SiClN(C(CH3)(NCH3))(CH3) on Co/Si-terminated CoSi2(110)
functional: rev-vdW-DF2
remark: this method missed its lab check
E_form relative to CH4, NH3, SiH4, HCl and H2 gases: 1.46 eV